Calculated properties

Compound	Space group	System	lab value	Functional	Remark	Conduction-band effective mass [m_e]
wurtzite GaP	P63mc	+2.25% shear strain between [1-100] and [11-20]	GaP (F-43m): electron mass 0.25 m_e (n-type, cyclotron mass, B along [100], pulsed-field cyclotron resonance)	LMBJ	-	0.36
NaAgTlPO₄	I4̄, #82	with the lattice vectors of KNaTlPO₄	-	DFT-LDA	-	0.65
LiNbRhGa	F4̄3m, #216	-	-	DFT-LDA	-	0.26
Rb₂LiAuH₆	I4/mmm, #139	under uniaxial strain of +1% in the [100] direction, other dimensions fixed	-	TASK	doubtful	1.33
CO₂ (carbon dioxide)	Pbcn, #60	at a pressure of 4.5 GPa	-	rVV10	-	0.80
Rb₂FeSe₂	Ibam, #72	-	-	r²SCAN	doubtful	2.14
Al₅H₉	I4mm, #107	-	-	rev-vdW-DF2	-	0.76
double perovskite MgLa₂GeO₆	-	-1% (0001) biaxial strain	-	HSE	-	1.09